scalar-relativistic MP2 predicts that a two-atom system of uncharged Zn and Hf in free space (for the lowest-energy unrestricted determinant found) (remark: less sure, as one determinant describes the pair poorly; unlike r2SCAN's) has a net number of unpaired electrons at 1.8 Å of 2 and a net number of unpaired electrons at 2 Å of 2.